First-principles data

| Crystal | Symmetry | Theory | Formation energy per atom [eV/atom] |
|---|---|---|---|
| CdRbAs | P63/mmc, No. 194 | r²SCAN+rVV10 | -0.5 |
| OsLiO2F2 | P21212, No. 18 | r²SCAN | -2.0 |
| YAgCs2Br6 | Fm-3m, No. 225 | HSE | -1.8 |
| Au2Gd | P6/mmm, No. 191 | r²SCAN | -0.8 |
| TaOF3 | Cmcm, No. 63 | r²SCAN+rVV10 | -3.4 |
| PaN2 | C2/m, No. 12 | GGA-PBEsol | -1.6 |
| BaAl4Se7 | Pc | r²SCANh | -1.3 |
| GdYbLuO4 | Pmc21 | r²SCAN | -3.6 |
| RbCu2TaSe4 | Ama2 | r²SCAN | -0.9 |
| Ir4FeMn2Sc | Cmmm, No. 65 | r²SCAN | -0.5 |
| InMg2AcSe5 | Cmc21, No. 36 | r²SCAN+rVV10 | -1.5 |
| CuSrCsC4 | Cm, No. 8 | r²SCAN | 0.3 |
| Hg2NaF7 | P1, No. 1 | r²SCAN | -1.6 |
| K8I7 | Fm-3m, No. 225 | r²SCAN+rVV10 | -1.6 |
| Ni3Zr2Si4 | Cmce, No. 64 | GGA-PBE | -0.8 |
| Bi3ZnSm | Pm-3m, No. 221 | r²SCAN+rVV10 | 0.1 |